{"compound": "C₁₈H₉Cl₃FeI₂", "space_group": "P1̄, no. 2", "method": "r²SCAN+rVV10", "computed min. direct gap [eV]": 2.00, "computed electronic band gap Eg with SOC included [eV]": 1.99}